[PBEsol] Ba2Sr2Ag in P4/mmm, on the lattice of Ba2Sr2Cu: ρ(300 K) = 72.2 μΩ·cm
[HSE06] Cs2TiI6 in Fm-3m: calculated E_gap = 1.95 eV; vs experiment: band gap = 1.02 eV
[TASK] ZnHgCdSe3 in Cc: average electron effective mass = 0.11 m_e
[r2SCAN] GaCu2Zn4 in I4/mmm: ΔEf = 0.04 eV per atom